First-principles data

MACE-MPA-0 (machine-learned potential) gives Ag₂SiSe₃ in P2₁/c, No. 14 a formation energy of -0.28 eV/atom.

PBEsol gives LaCu2BiO2Te2 in Cmm2 a formation energy of -1.24 eV/atom.

MS1 gives Ca₃Hg₃As₂Sb in P-62m, No. 189 a formation energy of -0.70 eV/atom.

HSE06 gives Sr₂SnBi₂ in Immm, No. 71 (remark: doubtful: it includes the strain energy of another functional's geometry) a formation energy of -0.71 eV/atom.

HSE06 gives Cd₂HgSSe₂ in Cmc2₁, No. 36 a formation energy of -0.58 eV/atom.

MS1 gives TlCdF3 in Pm-3m a formation energy of -1.95 eV/atom.

PET-OMat-S (machine-learned potential) gives CeIr₂P₂ in I4/mmm, No. 139 a formation energy of -0.93 eV/atom.

r2SCAN predicts that MoRu₂Co in Pmm2, No. 25 has a formation energy of 0.08 eV/atom.

optB88-vdW predicts that Y₃RuZn₃Ge₂ in P-62m, No. 189 has a formation energy of -0.61 eV/atom.

LDA gives Sr2PtH4 in I4/mmm (remark: doubtful: it includes the strain energy of another functional's geometry) a formation energy of -0.70 eV/atom.

LDA gives HfNbSe₄ in P-3m1, No. 164 (remark: doubtful: it includes the strain energy of another functional's geometry) a formation energy of -1.05 eV/atom.

BEEF-vdW predicts that Ti₂Rh₄Ni₂B in I4/mmm, No. 139 has a formation energy of -0.61 eV/atom.

HSE06 gives CsSiN in P4/nmm a formation energy of 0.16 eV/atom.

PBEsol predicts that Ba₄Hf₃S₁₀ in I4/mmm, No. 139 has a formation energy of -1.94 eV/atom.

MACE-MPA-0 (machine-learned potential) predicts that Rh₄NiPtZn₆ in I4/mmm, No. 139 has a formation energy of -0.41 eV/atom.

r2SCAN gives Cu₄Al₃Sn₃ in P3m1, No. 156 a formation energy of -0.03 eV/atom.